DFT results

At the r2SCAN+U level, Ca4Ti4O11 in P1, #1 shows a mass of O2 liberated in step 1 per unit mass of starting material of 3.0 %.

According to r2SCAN, CuRuO4 in I41md, #109 has a mass of O2 liberated in step 1 per unit mass of starting material of 2.3 %.

At the r2SCAN+U level, Li4Ni3Sn5O16 in P1, #1 shows a mass of O2 liberated in step 1 per unit mass of starting material of 1.5 %.